Calculated properties

At the r2SCAN level, Hf2Zr2C3O in R-3m shows a smallest unscreened plasma frequency for any polarisation direction of 4.36 eV, a free-carrier plasma frequency along the direction where it is highest of 4.84 eV, an a-axis plasma frequency of 4.36 eV, a plasma frequency along the b axis of 4.36 eV, an unscreened plasma frequency along c of 4.84 eV and a √⟨v_F²⟩ of 5.63 10⁵ m/s.
At the r2SCAN level, tetragonal Ru2Sr3O7 in I4/mmm, tetragonal shows a smallest unscreened plasma frequency for any polarisation direction of 0.25 eV, a free-carrier plasma frequency along the direction where it is highest of 3.45 eV, an a-axis plasma frequency of 3.45 eV, a plasma frequency along the b axis of 3.45 eV, an unscreened plasma frequency along c of 0.25 eV and a √⟨v_F²⟩ of 5.08 10⁵ m/s.
At the r2SCAN level, HoFe2Si2 in I4/mmm shows a smallest unscreened plasma frequency for any polarisation direction of 3.45 eV, a free-carrier plasma frequency along the direction where it is highest of 4.87 eV, an a-axis plasma frequency of 3.45 eV, a plasma frequency along the b axis of 3.45 eV, an unscreened plasma frequency along c of 4.87 eV and a √⟨v_F²⟩ of 5.86 10⁵ m/s.
At the r2SCAN level, orthorhombic Ga2Ta in Pnma, orthorhombic shows a smallest unscreened plasma frequency for any polarisation direction of 2.74 eV, a free-carrier plasma frequency along the direction where it is highest of 3.47 eV, an a-axis plasma frequency of 3.47 eV, a plasma frequency along the b axis of 3.31 eV, an unscreened plasma frequency along c of 2.74 eV and a √⟨v_F²⟩ of 4.42 10⁵ m/s.
At the r2SCAN level, cubic Al5ZnO8 in F-43m, cubic shows a smallest unscreened plasma frequency for any polarisation direction of 3.04 eV, a free-carrier plasma frequency along the direction where it is highest of 3.04 eV, an a-axis plasma frequency of 3.04 eV, a plasma frequency along the b axis of 3.04 eV, an unscreened plasma frequency along c of 3.04 eV and a √⟨v_F²⟩ of 6.18 10⁵ m/s.
At the r2SCAN level, tetragonal GaCoMn in I4mm, tetragonal shows a smallest unscreened plasma frequency for any polarisation direction of 5.75 eV, a free-carrier plasma frequency along the direction where it is highest of 5.96 eV, an a-axis plasma frequency of 5.75 eV, a plasma frequency along the b axis of 5.75 eV, an unscreened plasma frequency along c of 5.96 eV and a √⟨v_F²⟩ of 9.93 10⁵ m/s.
According to r2SCAN, orthorhombic FeMo5V6 in Immm, orthorhombic has a smallest unscreened plasma frequency for any polarisation direction of 5.38 eV, a free-carrier plasma frequency along the direction where it is highest of 6.40 eV, an a-axis plasma frequency of 5.38 eV, a plasma frequency along the b axis of 6.40 eV, an unscreened plasma frequency along c of 5.67 eV and a √⟨v_F²⟩ of 5.46 10⁵ m/s.
At the r2SCAN level, Ca3Pt4Zn7 in C2/m shows a smallest unscreened plasma frequency for any polarisation direction of 3.15 eV, a free-carrier plasma frequency along the direction where it is highest of 4.97 eV, an a-axis plasma frequency of 3.45 eV, a plasma frequency along the b axis of 4.97 eV, an unscreened plasma frequency along c of 3.17 eV and a √⟨v_F²⟩ of 5.30 10⁵ m/s.
According to r2SCAN, YCu6In6 in Immm has a smallest unscreened plasma frequency for any polarisation direction of 4.80 eV, a free-carrier plasma frequency along the direction where it is highest of 5.82 eV, an a-axis plasma frequency of 5.82 eV, a plasma frequency along the b axis of 4.80 eV, an unscreened plasma frequency along c of 4.89 eV and a √⟨v_F²⟩ of 9.03 10⁵ m/s.
According to r2SCAN+rVV10, orthorhombic ScTeSe in Cmcm, orthorhombic has a smallest unscreened plasma frequency for any polarisation direction of 1.19 eV, a free-carrier plasma frequency along the direction where it is highest of 5.67 eV, an a-axis plasma frequency of 1.19 eV, a plasma frequency along the b axis of 1.25 eV, an unscreened plasma frequency along c of 5.67 eV and a √⟨v_F²⟩ of 7.52 10⁵ m/s.
At the r2SCAN level, tetragonal Pd6PaLi in P4/mmm, tetragonal shows a smallest unscreened plasma frequency for any polarisation direction of 3.24 eV, a free-carrier plasma frequency along the direction where it is highest of 3.85 eV, an a-axis plasma frequency of 3.85 eV, a plasma frequency along the b axis of 3.85 eV, an unscreened plasma frequency along c of 3.24 eV and a √⟨v_F²⟩ of 5.24 10⁵ m/s.
At the r2SCAN level, trigonal Ga2Co3Ta in P-3m1, trigonal shows a smallest unscreened plasma frequency for any polarisation direction of 2.01 eV, a free-carrier plasma frequency along the direction where it is highest of 2.31 eV, an a-axis plasma frequency of 2.01 eV, a plasma frequency along the b axis of 2.01 eV, an unscreened plasma frequency along c of 2.31 eV and a √⟨v_F²⟩ of 3.10 10⁵ m/s.
At the r2SCAN+rVV10 level, MnP-type PdGe shows a smallest unscreened plasma frequency for any polarisation direction of 4.75 eV, a free-carrier plasma frequency along the direction where it is highest of 5.49 eV, an a-axis plasma frequency of 5.49 eV, a plasma frequency along the b axis of 5.29 eV, an unscreened plasma frequency along c of 4.75 eV and a √⟨v_F²⟩ of 8.20 10⁵ m/s.
At the r2SCAN level, rhombohedral Sr2N in R-3m, rhombohedral shows a smallest unscreened plasma frequency for any polarisation direction of 0.95 eV, a free-carrier plasma frequency along the direction where it is highest of 3.13 eV, an a-axis plasma frequency of 3.13 eV, a plasma frequency along the b axis of 3.13 eV, an unscreened plasma frequency along c of 0.95 eV and a √⟨v_F²⟩ of 5.19 10⁵ m/s.
At the r2SCAN level, hexagonal Al12Pd7Y2 in P-6, hexagonal shows a smallest unscreened plasma frequency for any polarisation direction of 2.08 eV, a free-carrier plasma frequency along the direction where it is highest of 5.22 eV, an a-axis plasma frequency of 2.08 eV, a plasma frequency along the b axis of 2.08 eV, an unscreened plasma frequency along c of 5.22 eV and a √⟨v_F²⟩ of 6.15 10⁵ m/s.
At the r2SCAN level, tetragonal NbZrN in P4/nmm, tetragonal shows a smallest unscreened plasma frequency for any polarisation direction of 4.09 eV, a free-carrier plasma frequency along the direction where it is highest of 5.19 eV, an a-axis plasma frequency of 5.19 eV, a plasma frequency along the b axis of 5.19 eV, an unscreened plasma frequency along c of 4.09 eV and a √⟨v_F²⟩ of 5.50 10⁵ m/s.
At the r2SCAN level, rhombohedral ZrSc8N6 in R-3, rhombohedral shows a smallest unscreened plasma frequency for any polarisation direction of 1.46 eV, a free-carrier plasma frequency along the direction where it is highest of 3.72 eV, an a-axis plasma frequency of 3.72 eV, a plasma frequency along the b axis of 3.72 eV, an unscreened plasma frequency along c of 1.46 eV and a √⟨v_F²⟩ of 4.07 10⁵ m/s.
At the r2SCAN level, Sr7Bi3O2 in I4/mmm shows a smallest unscreened plasma frequency for any polarisation direction of 1.21 eV, a free-carrier plasma frequency along the direction where it is highest of 2.22 eV, an a-axis plasma frequency of 2.22 eV, a plasma frequency along the b axis of 2.22 eV, an unscreened plasma frequency along c of 1.21 eV and a √⟨v_F²⟩ of 3.55 10⁵ m/s.
At the r2SCAN level, rhombohedral TaTiN2 in R-3m, rhombohedral shows a smallest unscreened plasma frequency for any polarisation direction of 8.55 eV, a free-carrier plasma frequency along the direction where it is highest of 9.15 eV, an a-axis plasma frequency of 9.15 eV, a plasma frequency along the b axis of 9.15 eV, an unscreened plasma frequency along c of 8.55 eV and a √⟨v_F²⟩ of 8.67 10⁵ m/s.
According to r2SCAN, MgTaN2 in R-3m has a smallest unscreened plasma frequency for any polarisation direction of 2.86 eV, a free-carrier plasma frequency along the direction where it is highest of 6.71 eV, an a-axis plasma frequency of 6.71 eV, a plasma frequency along the b axis of 6.71 eV, an unscreened plasma frequency along c of 2.86 eV and a √⟨v_F²⟩ of 7.22 10⁵ m/s.
According to r2SCAN, TmCoSi2 in Cmcm has a smallest unscreened plasma frequency for any polarisation direction of 2.82 eV, a free-carrier plasma frequency along the direction where it is highest of 6.00 eV, an a-axis plasma frequency of 5.15 eV, a plasma frequency along the b axis of 2.82 eV, an unscreened plasma frequency along c of 6.00 eV and a √⟨v_F²⟩ of 5.83 10⁵ m/s.
At the r2SCAN level, orthorhombic AlZnTa in Amm2, orthorhombic shows a smallest unscreened plasma frequency for any polarisation direction of 2.55 eV, a free-carrier plasma frequency along the direction where it is highest of 3.23 eV, an a-axis plasma frequency of 3.23 eV, a plasma frequency along the b axis of 2.55 eV, an unscreened plasma frequency along c of 2.63 eV and a √⟨v_F²⟩ of 5.03 10⁵ m/s.
At the r2SCAN level, hexagonal Y5Si3H in P63/mcm, hexagonal shows a smallest unscreened plasma frequency for any polarisation direction of 1.80 eV, a free-carrier plasma frequency along the direction where it is highest of 2.71 eV, an a-axis plasma frequency of 1.80 eV, a plasma frequency along the b axis of 1.80 eV, an unscreened plasma frequency along c of 2.71 eV and a √⟨v_F²⟩ of 2.86 10⁵ m/s.
According to r2SCAN, tetragonal AuZr2 in I4/mmm, tetragonal has a smallest unscreened plasma frequency for any polarisation direction of 3.55 eV, a free-carrier plasma frequency along the direction where it is highest of 3.72 eV, an a-axis plasma frequency of 3.72 eV, a plasma frequency along the b axis of 3.72 eV, an unscreened plasma frequency along c of 3.55 eV and a √⟨v_F²⟩ of 5.17 10⁵ m/s.